Computed values

formula; space group; theory; result
ZrScGe₂; P2/c, #13; DFT-r2SCAN; "interband ε2 (3 eV) 14; interband ε2 (5 eV) 12"
SnY₄Te₃; I4/mmm, #139; r2SCAN+rVV10; "interband ε2 (0.5 eV) 11; interband ε2 (0.75 eV) 5.5; interband ε2 (1 eV) 3.3; interband ε2 (1.25 eV) 4.3; interband ε2 (1.5 eV) 5.1; interband ε2 (2 eV) 8.4"
Zr5RuRh2; Pbam; DFT-r2SCAN; "interband ε2 (0.5 eV) 85; interband ε2 (0.75 eV) 63; interband ε2 (1 eV) 46; interband ε2 (1.25 eV) 43; interband ε2 (1.5 eV) 36; interband ε2 (2 eV) 25"
ZnAuYLa; F4̄3m, #216; DFT-r2SCAN; "interband ε2 (0.5 eV) 73; interband ε2 (0.75 eV) 43; interband ε2 (1 eV) 32; interband ε2 (1.25 eV) 22; interband ε2 (1.5 eV) 17; interband ε2 (2 eV) 13"
CaNi4B4; P42/n; DFT-r2SCAN; "interband ε2 (3 eV) 9.4; interband ε2 (5 eV) 6.6"
BaPdCuSi; R3m; DFT-r2SCAN; "interband ε2 (0.5 eV) 31; interband ε2 (0.75 eV) 23; interband ε2 (1 eV) 16; interband ε2 (1.25 eV) 8.5; interband ε2 (1.5 eV) 8.7; interband ε2 (2 eV) 13"
Ti₄C₂SbAs; P6̄m2, #187; DFT-r2SCAN; "interband ε2 (0.5 eV) 63; interband ε2 (0.75 eV) 52; interband ε2 (1 eV) 39; interband ε2 (1.25 eV) 34; interband ε2 (1.5 eV) 23; interband ε2 (2 eV) 18"
BiAu₆Ag; P4/mmm, #123; DFT-r2SCAN; "interband ε2 (3 eV) 9.2; interband ε2 (5 eV) 5.8"
Pd₂V₅Ti; P4̄m2, #115; DFT-r2SCAN; "interband ε2 (0.5 eV) 107; interband ε2 (0.75 eV) 70; interband ε2 (1 eV) 60; interband ε2 (1.25 eV) 58; interband ε2 (1.5 eV) 49; interband ε2 (2 eV) 31"
Y2Cu3Ga; Imm2; DFT-r2SCAN; "interband ε2 (3 eV) 6.0; interband ε2 (5 eV) 6.6"
Ru2PdAl3; P4/mmm; DFT-r2SCAN; "interband ε2 (3 eV) 11; interband ε2 (5 eV) 5.6"
Sc₆As₂TeS₃; C2/m, #12; DFT-r2SCAN; "interband ε2 (3 eV) 6.9; interband ε2 (5 eV) 7.9"
IrMn₄V₅; P4/mmm, #123; DFT-r2SCAN; "interband ε2 (3 eV) 22; interband ε2 (5 eV) 11"
InPtSc₂; P4/mmm, #123; DFT-r2SCAN; "interband ε2 (0.5 eV) 32; interband ε2 (0.75 eV) 34; interband ε2 (1 eV) 32; interband ε2 (1.25 eV) 19; interband ε2 (1.5 eV) 18; interband ε2 (2 eV) 14"
Pd₂BaGe₂; Cmcm, #63; DFT-r2SCAN; "interband ε2 (3 eV) 9.1; interband ε2 (5 eV) 5.2"
NiSbP; P21/c; DFT-r2SCAN; "interband ε2 (3 eV) 21; interband ε2 (5 eV) 8.1"
InAuMgCa; C2/m, #12; DFT-r2SCAN; "interband ε2 (3 eV) 11; interband ε2 (5 eV) 3.6"
CsCl-type BeCo; -; DFT-r2SCAN; "interband ε2 (0.5 eV) 22; interband ε2 (0.75 eV) 12; interband ε2 (1 eV) 9.1; interband ε2 (1.25 eV) 9.1; interband ε2 (1.5 eV) 11; interband ε2 (2 eV) 17"
Sn₆Fe₆Y; P6/mmm, #191; DFT-r2SCAN; "interband ε2 (3 eV) 20; interband ε2 (5 eV) 9.4"
Zn₅Sr; Cmcm, #63; DFT-r2SCAN; "interband ε2 (0.5 eV) 70; interband ε2 (0.75 eV) 39; interband ε2 (1 eV) 24; interband ε2 (1.25 eV) 24; interband ε2 (1.5 eV) 24; interband ε2 (2 eV) 26"
Cu₂Na₂Se₃; C2/m, #12; DFT-r2SCAN; "interband ε2 (0.5 eV) 15; interband ε2 (0.75 eV) 6.7; interband ε2 (1 eV) 4.7; interband ε2 (1.25 eV) 5.4; interband ε2 (1.5 eV) 6.1; interband ε2 (2 eV) 2.6"
Ca2Rh3PtSn4; P-4m2; DFT-r2SCAN; "interband ε2 (0.5 eV) 82; interband ε2 (0.75 eV) 51; interband ε2 (1 eV) 39; interband ε2 (1.25 eV) 29; interband ε2 (1.5 eV) 19; interband ε2 (2 eV) 10"
Y3Sc; Imm2; DFT-r2SCAN; "interband ε2 (0.5 eV) 27; interband ε2 (0.75 eV) 29; interband ε2 (1 eV) 27; interband ε2 (1.25 eV) 24; interband ε2 (1.5 eV) 21; interband ε2 (2 eV) 20"
Sc3RhPt2Ga3; P-62m; DFT-r2SCAN; "interband ε2 (3 eV) 15; interband ε2 (5 eV) 8.8"
InCuRuSc; Pmmm, #47; DFT-r2SCAN; "interband ε2 (0.5 eV) 29; interband ε2 (0.75 eV) 28; interband ε2 (1 eV) 23; interband ε2 (1.25 eV) 14; interband ε2 (1.5 eV) 16; interband ε2 (2 eV) 17"
La6AsP5; C2/m; r2SCAN+rVV10; "interband ε2 (0.5 eV) 11; interband ε2 (0.75 eV) 10; interband ε2 (1 eV) 9.2; interband ε2 (1.25 eV) 8.4; interband ε2 (1.5 eV) 8.0; interband ε2 (2 eV) 8.2"
LaMgGa3; I-4m2; DFT-r2SCAN; "interband ε2 (0.5 eV) 53; interband ε2 (0.75 eV) 27; interband ε2 (1 eV) 38; interband ε2 (1.25 eV) 31; interband ε2 (1.5 eV) 27; interband ε2 (2 eV) 25"
LaMgAuIn; F-43m; DFT-r2SCAN; "interband ε2 (3 eV) 12; interband ε2 (5 eV) 5.5"
ZnPd₃Y₂Ge₄; P4̄m2, #115; DFT-r2SCAN; "interband ε2 (0.5 eV) 60; interband ε2 (0.75 eV) 49; interband ε2 (1 eV) 26; interband ε2 (1.25 eV) 18; interband ε2 (1.5 eV) 17; interband ε2 (2 eV) 14"
La6Ir2In; C2/m; DFT-r2SCAN; "interband ε2 (3 eV) 13; interband ε2 (5 eV) 8.1"
La2Cu2AsO2Se; P4mm; DFT-r2SCAN; "interband ε2 (3 eV) 2.4; interband ε2 (5 eV) 4.8"
Ag4In2Ga5; Immm; DFT-r2SCAN; "interband ε2 (0.5 eV) 158; interband ε2 (0.75 eV) 138; interband ε2 (1 eV) 84; interband ε2 (1.25 eV) 64; interband ε2 (1.5 eV) 44; interband ε2 (2 eV) 23"